Computed values

We ran HSE06 + Boltzmann transport with a constant mean free path on ε-Ti2N in P42/mnm (r2SCAN structure) (remark: not checked against measurements) and found that its Δρ⊥/ρ0 (orbital, averaged over three axes, Bλ = 100 T·nm) is 1.2 %, its Δρ⊥/ρ0 (orbital, averaged over three axes, Bλ = 1000 T·nm) is 37 %, its orbital magnetoresistance with field parallel to current (average of three axes, B times mean free path = 100 T nm) is 0.68 % and its orbital magnetoresistance with field parallel to current (average of three axes, B times mean free path = 1000 T nm) is 22 %.
We ran LAK + Boltzmann transport with a constant mean free path on HfAu in P4/nmm, #129 (r2SCAN structure) (remark: not checked against measurements) and found that its Δρ⊥/ρ0 (orbital, averaged over three axes, Bλ = 100 T·nm) is 0.38 %, its Δρ⊥/ρ0 (orbital, averaged over three axes, Bλ = 1000 T·nm) is 15 %, its orbital magnetoresistance with field parallel to current (average of three axes, B times mean free path = 100 T nm) is 0.22 % and its orbital magnetoresistance with field parallel to current (average of three axes, B times mean free path = 1000 T nm) is 5.4 %.
When SrIrP in P2_13, #198 (r2SCAN structure) is calculated with LAK + Boltzmann transport with a constant mean free path (remark: not checked against measurements), the Δρ⊥/ρ0 (orbital, averaged over three axes, Bλ = 100 T·nm) is 0.75 %, the Δρ⊥/ρ0 (orbital, averaged over three axes, Bλ = 1000 T·nm) is 39 %, the orbital magnetoresistance with field parallel to current (average of three axes, B times mean free path = 100 T nm) is 0.31 % and the orbital magnetoresistance with field parallel to current (average of three axes, B times mean free path = 1000 T nm) is 9.7 %.
We ran r2SCAN with spin–orbit coupling + Boltzmann transport with a constant mean free path on PdBi in P2_1/c, #14 (r2SCAN structure, axes a < c < b) (remark: not checked against measurements) and found that its Δρ⊥/ρ0 (orbital, averaged over three axes, Bλ = 100 T·nm) is 2.3 %, its Δρ⊥/ρ0 (orbital, averaged over three axes, Bλ = 1000 T·nm) is 56 %, its orbital magnetoresistance with field parallel to current (average of three axes, B times mean free path = 100 T nm) is 0.88 % and its orbital magnetoresistance with field parallel to current (average of three axes, B times mean free path = 1000 T nm) is 17 %.
We ran HSE06 + Boltzmann transport with a constant mean free path on D019 Mg0.75Cd0.25 (r2SCAN structure) (remark: not checked against measurements) and found that its Δρ⊥/ρ0 (orbital, averaged over three axes, Bλ = 100 T·nm) is 5.8 %, its Δρ⊥/ρ0 (orbital, averaged over three axes, Bλ = 1000 T·nm) is 110 %, its orbital magnetoresistance with field parallel to current (average of three axes, B times mean free path = 100 T nm) is 2.9 % and its orbital magnetoresistance with field parallel to current (average of three axes, B times mean free path = 1000 T nm) is 38 %.
When K2Ni12As7 in P-6 (r2SCAN structure) is calculated with LAK + Boltzmann transport with a constant mean free path (remark: not checked against measurements), the Δρ⊥/ρ0 (orbital, averaged over three axes, Bλ = 100 T·nm) is 2.6 %, the Δρ⊥/ρ0 (orbital, averaged over three axes, Bλ = 1000 T·nm) is 78 %, the orbital magnetoresistance with field parallel to current (average of three axes, B times mean free path = 100 T nm) is 1.3 % and the orbital magnetoresistance with field parallel to current (average of three axes, B times mean free path = 1000 T nm) is 27 %.
When BaNi2Ge2 in I4/mmm (r2SCAN structure) is calculated with LAK + Boltzmann transport with a constant mean free path (remark: not checked against measurements), the Δρ⊥/ρ0 (orbital, averaged over three axes, Bλ = 100 T·nm) is 0.95 %, the Δρ⊥/ρ0 (orbital, averaged over three axes, Bλ = 1000 T·nm) is 25 %, the orbital magnetoresistance with field parallel to current (average of three axes, B times mean free path = 100 T nm) is 0.37 % and the orbital magnetoresistance with field parallel to current (average of three axes, B times mean free path = 1000 T nm) is 5.9 %.
We ran LAK + Boltzmann transport with a constant mean free path on ZrVP in Pnma (r2SCAN structure, axes b < a < c) (remark: not checked against measurements) and found that its Δρ⊥/ρ0 (orbital, averaged over three axes, Bλ = 100 T·nm) is 3.6 %, its Δρ⊥/ρ0 (orbital, averaged over three axes, Bλ = 1000 T·nm) is 100 %, its orbital magnetoresistance with field parallel to current (average of three axes, B times mean free path = 100 T nm) is 1.5 % and its orbital magnetoresistance with field parallel to current (average of three axes, B times mean free path = 1000 T nm) is 30 %.
When BaNiO3-type barium zirconium selenide (r2SCAN structure) is calculated with r2SCAN with spin–orbit coupling + Boltzmann transport with a constant mean free path (remark: not checked against measurements; without dispersion, so weakly bound layers or chains may lie too far apart; its Fermi surface is small, so slight doping could change this greatly; it has a gap, or nearly one, in some functional, so may be no metal), the Δρ⊥/ρ0 (orbital, averaged over three axes, Bλ = 100 T·nm) is 7.5 %, the Δρ⊥/ρ0 (orbital, averaged over three axes, Bλ = 1000 T·nm) is 270 %, the orbital magnetoresistance with field parallel to current (average of three axes, B times mean free path = 100 T nm) is 0.18 % and the orbital magnetoresistance with field parallel to current (average of three axes, B times mean free path = 1000 T nm) is 1.6 %.
We ran LAK + Boltzmann transport with a constant mean free path on Li2AuSn2 in I4_1/amd, #141 (r2SCAN structure) (remark: not checked against measurements) and found that its Δρ⊥/ρ0 (orbital, averaged over three axes, Bλ = 100 T·nm) is 2.6 %, its Δρ⊥/ρ0 (orbital, averaged over three axes, Bλ = 1000 T·nm) is 51 %, its orbital magnetoresistance with field parallel to current (average of three axes, B times mean free path = 100 T nm) is 1.0 % and its orbital magnetoresistance with field parallel to current (average of three axes, B times mean free path = 1000 T nm) is 15 %.
We ran LAK + Boltzmann transport with a constant mean free path on Hf5Ge3 in P6_3/mcm, #193 (r2SCAN structure) (remark: not checked against measurements) and found that its Δρ⊥/ρ0 (orbital, averaged over three axes, Bλ = 100 T·nm) is 2.2 %, its Δρ⊥/ρ0 (orbital, averaged over three axes, Bλ = 1000 T·nm) is 43 %, its orbital magnetoresistance with field parallel to current (average of three axes, B times mean free path = 100 T nm) is 0.93 % and its orbital magnetoresistance with field parallel to current (average of three axes, B times mean free path = 1000 T nm) is 15 %.
We ran r2SCAN + Boltzmann transport with a constant mean free path on YRh5 in P6/mmm, #191 (r2SCAN structure) (remark: not checked against measurements) and found that its Δρ⊥/ρ0 (orbital, averaged over three axes, Bλ = 100 T·nm) is 3.7 %, its Δρ⊥/ρ0 (orbital, averaged over three axes, Bλ = 1000 T·nm) is 64 %, its orbital magnetoresistance with field parallel to current (average of three axes, B times mean free path = 100 T nm) is 1.8 % and its orbital magnetoresistance with field parallel to current (average of three axes, B times mean free path = 1000 T nm) is 23 %.
We ran HSE06 + Boltzmann transport with a constant mean free path on AuCu3-type YTl3 in Pm-3m, #221 (r2SCAN structure) (remark: not checked against measurements) and found that its Δρ⊥/ρ0 (orbital, averaged over three axes, Bλ = 100 T·nm) is 3.4 %, its Δρ⊥/ρ0 (orbital, averaged over three axes, Bλ = 1000 T·nm) is 53 %, its orbital magnetoresistance with field parallel to current (average of three axes, B times mean free path = 100 T nm) is 1.8 % and its orbital magnetoresistance with field parallel to current (average of three axes, B times mean free path = 1000 T nm) is 29 %.
We ran r2SCAN with spin–orbit coupling + Boltzmann transport with a constant mean free path on TaPd2 in Immm, #71 (r2SCAN structure, axes a < b < c) (remark: not checked against measurements) and found that its Δρ⊥/ρ0 (orbital, averaged over three axes, Bλ = 100 T·nm) is 0.36 %, its Δρ⊥/ρ0 (orbital, averaged over three axes, Bλ = 1000 T·nm) is 16 %, its orbital magnetoresistance with field parallel to current (average of three axes, B times mean free path = 100 T nm) is 0.33 % and its orbital magnetoresistance with field parallel to current (average of three axes, B times mean free path = 1000 T nm) is 12 %.
When monoclinic cobalt monogermanide (r2SCAN structure, axes b < c < a) is calculated with LAK + Boltzmann transport with a constant mean free path (remark: not checked against measurements), the Δρ⊥/ρ0 (orbital, averaged over three axes, Bλ = 100 T·nm) is 0.60 %, the Δρ⊥/ρ0 (orbital, averaged over three axes, Bλ = 1000 T·nm) is 19 %, the orbital magnetoresistance with field parallel to current (average of three axes, B times mean free path = 100 T nm) is 0.34 % and the orbital magnetoresistance with field parallel to current (average of three axes, B times mean free path = 1000 T nm) is 11 %.
When CsCl-type TiRu (r2SCAN structure) is calculated with LAK + Boltzmann transport with a constant mean free path (remark: not checked against measurements), the Δρ⊥/ρ0 (orbital, averaged over three axes, Bλ = 100 T·nm) is 0.49 %, the Δρ⊥/ρ0 (orbital, averaged over three axes, Bλ = 1000 T·nm) is 33 %, the orbital magnetoresistance with field parallel to current (average of three axes, B times mean free path = 100 T nm) is 0.030 % and the orbital magnetoresistance with field parallel to current (average of three axes, B times mean free path = 1000 T nm) is 0.62 %.
We ran r2SCAN with spin–orbit coupling + Boltzmann transport with a constant mean free path on La3Sn5 in Cmcm (r2SCAN structure, axes b < a < c) (remark: not checked against measurements) and found that its Δρ⊥/ρ0 (orbital, averaged over three axes, Bλ = 100 T·nm) is 4.3 %, its Δρ⊥/ρ0 (orbital, averaged over three axes, Bλ = 1000 T·nm) is 95 %, its orbital magnetoresistance with field parallel to current (average of three axes, B times mean free path = 100 T nm) is 2.2 % and its orbital magnetoresistance with field parallel to current (average of three axes, B times mean free path = 1000 T nm) is 34 %.
We ran r2SCAN + Boltzmann transport with a constant mean free path on CaHg3 in P6_3/mmc, #194 (r2SCAN structure) (remark: not checked against measurements) and found that its Δρ⊥/ρ0 (orbital, averaged over three axes, Bλ = 100 T·nm) is 4.6 %, its Δρ⊥/ρ0 (orbital, averaged over three axes, Bλ = 1000 T·nm) is 79 %, its orbital magnetoresistance with field parallel to current (average of three axes, B times mean free path = 100 T nm) is 2.6 % and its orbital magnetoresistance with field parallel to current (average of three axes, B times mean free path = 1000 T nm) is 38 %.
When TiOsSi in Ima2 (r2SCAN structure, axes c < a < b) is calculated with r2SCAN + Boltzmann transport with a constant mean free path (remark: not checked against measurements), the Δρ⊥/ρ0 (orbital, averaged over three axes, Bλ = 100 T·nm) is 1.9 %, the Δρ⊥/ρ0 (orbital, averaged over three axes, Bλ = 1000 T·nm) is 51 %, the orbital magnetoresistance with field parallel to current (average of three axes, B times mean free path = 100 T nm) is 0.62 % and the orbital magnetoresistance with field parallel to current (average of three axes, B times mean free path = 1000 T nm) is 13 %.
We ran r2SCAN + Boltzmann transport with a constant mean free path on BaIn in Cmcm, #63 (r2SCAN structure, axes c < a < b) (remark: not checked against measurements) and found that its Δρ⊥/ρ0 (orbital, averaged over three axes, Bλ = 100 T·nm) is 3.4 %, its Δρ⊥/ρ0 (orbital, averaged over three axes, Bλ = 1000 T·nm) is 100 %, its orbital magnetoresistance with field parallel to current (average of three axes, B times mean free path = 100 T nm) is 1.4 % and its orbital magnetoresistance with field parallel to current (average of three axes, B times mean free path = 1000 T nm) is 19 %.
When BaMgGe in P4/nmm (r2SCAN structure) is calculated with PBEsol + Boltzmann transport with a constant mean free path (remark: not checked against measurements), the Δρ⊥/ρ0 (orbital, averaged over three axes, Bλ = 100 T·nm) is 3.3 %, the Δρ⊥/ρ0 (orbital, averaged over three axes, Bλ = 1000 T·nm) is 91 %, the orbital magnetoresistance with field parallel to current (average of three axes, B times mean free path = 100 T nm) is 1.1 % and the orbital magnetoresistance with field parallel to current (average of three axes, B times mean free path = 1000 T nm) is 13 %.
We ran r2SCAN + Boltzmann transport with a constant mean free path on Zr5Ir3 in P6_3/mcm, #193 (r2SCAN structure) (remark: not checked against measurements) and found that its Δρ⊥/ρ0 (orbital, averaged over three axes, Bλ = 100 T·nm) is 5.2 %, its Δρ⊥/ρ0 (orbital, averaged over three axes, Bλ = 1000 T·nm) is 99 %, its orbital magnetoresistance with field parallel to current (average of three axes, B times mean free path = 100 T nm) is 2.8 % and its orbital magnetoresistance with field parallel to current (average of three axes, B times mean free path = 1000 T nm) is 36 %.
When PdBe12 in I4/mmm, #139 (r2SCAN structure) is calculated with HSE06 + Boltzmann transport with a constant mean free path (remark: not checked against measurements), the Δρ⊥/ρ0 (orbital, averaged over three axes, Bλ = 100 T·nm) is 1.3 %, the Δρ⊥/ρ0 (orbital, averaged over three axes, Bλ = 1000 T·nm) is 44 %, the orbital magnetoresistance with field parallel to current (average of three axes, B times mean free path = 100 T nm) is 0.31 % and the orbital magnetoresistance with field parallel to current (average of three axes, B times mean free path = 1000 T nm) is 6.9 %.
We ran PBEsol + Boltzmann transport with a constant mean free path on Pd5CdAs in P4/mmm, #123 (r2SCAN structure) (remark: not checked against measurements) and found that its Δρ⊥/ρ0 (orbital, averaged over three axes, Bλ = 100 T·nm) is 1.5 %, its Δρ⊥/ρ0 (orbital, averaged over three axes, Bλ = 1000 T·nm) is 41 %, its orbital magnetoresistance with field parallel to current (average of three axes, B times mean free path = 100 T nm) is 0.64 % and its orbital magnetoresistance with field parallel to current (average of three axes, B times mean free path = 1000 T nm) is 14 %.